DFT results

1. monoanion [WO2F(OH)2(H2O)]⁻ in water solution, octahedral, S = 0: ωB97M-V/SMD//B3LYP-D4 with 12 explicit outer waters Σq_IAO(outer H2O) -0.06 e
2. [Sb(C2H6O7P2)(OH)(H2O)2] in water, square pyramidal, singlet, ligand bound by 2 phosphoryl O, protonated at alcohol O and phosphoryl O ×2; ligand, in any protonation state: 1-hydroxyethane-1,1-diphosphonate: ωB97M-V/SMD//B3LYP-D4 with 12 explicit outer waters Σq_IAO(outer H2O) 0.09 e